Computed values

formula  case  functional  remark  C_Q(¹⁷O) [MHz]
InGaZnO4 (amorphous, quench rate = 3 K/ps)  O atom (bonded to 1 In, 1 Ga and 1 Zn; to 2 In, 1 Ga and 1 Zn without the defect; 3.99 Å from the defect) at interstitial H (charge -1; as a hydroxyl; nearest metals Zn at 2.3 Å, Zn at 2.5 Å, In at 2.6 Å, In at 2.6 Å and Ga at 3.0 Å)  HSE06 on r2SCAN geometries  such values missed their lab check; a learned potential made the glass; it may ionize in a larger cell; metals trap two of the electrons, and in HSE06 such forms are almost never as stable as charge +1  5.74